{"formula": "4H-silicon carbide", "case": "Pt substitutional on Si, 4H polytype, charge -2, spin 1, on the hexagonal site of Si, about C3v symmetry, nucleus: C with 3 Si at 1.82 to 1.83 Å and 1 Pt at 2.09 Å, 2.09 Å from the atom with the most spin, mean of 3 alike", "xc": "HSE06", "remark": "the ground state is unsure", "smallest-magnitude principal value of the ¹³C hyperfine tensor [MHz]": 2.69, "¹³C hyperfine tensor eigenvalue with the second-largest absolute value [MHz]": 6.03, "¹³C hyperfine principal value Azz (largest in magnitude) [MHz]": 28.5, "core contribution to A_iso(¹³C) [MHz]": -10.7}
{"formula": "cubic diamond (carbon)", "case": "complex formed by H in an interstitial position and S on a lattice site, charge 0, spin 1/2, about Cs symmetry, nucleus: C with 3 C at 1.47 to 1.55 Å and 1 S at 1.71 Å, 1.71 Å from the atom with the most spin, mean of 2 alike", "xc": "HSE06", "smallest-magnitude principal value of the ¹³C hyperfine tensor [MHz]": 56.6, "¹³C hyperfine tensor eigenvalue with the second-largest absolute value [MHz]": 58.8, "¹³C hyperfine principal value Azz (largest in magnitude) [MHz]": 80.1, "core contribution to A_iso(¹³C) [MHz]": -6.12}